Compound	Symmetry	Method	Remark	Hole effective mass mh* harmonically averaged over directions [mₑ]
K₂PdSe₂	Cmc2₁, no. 36	GGA-PBEsol	doubtful	1.504